[rev-vdW-DF2] elementary step WO(C2H4)F3* + * → WOF3* + C2H4* on W(110): W-C distance in the transition state (breaking bond) = 3.25 Å, magnitude of the transition state's imaginary frequency (rigid slab) = 288 cm-1, net Bader charge on the adsorbate in the transition state = -2.06 e, zero-point correction to the forward barrier = -0.05 eV